Computed values

Crystal  Space group  System  Functional  Density of states within about 0.2 eV of the Fermi level [states/eV per atom]  Spin polarisation near the Fermi level [%]  Largest spin moment on one atom [μB]  Energy relative to the unstrained cell [meV/atom]  Mean in-plane stress, positive in tension [GPa]
PtVSe4  C2/m  -2.4% biaxial strain in the (100) plane  PBE+D3(BJ)  0.411  57.07  1.224  9.491  -3.037